Computed values

Compound & Method & Remark & Diffusion barrier of the W_RuV_Ru pair [eV] \\
\hline
diffusion of tungsten in bulk ruthenium & RPBE & the same calculation in r2SCAN missed its lab check & 2.26 \\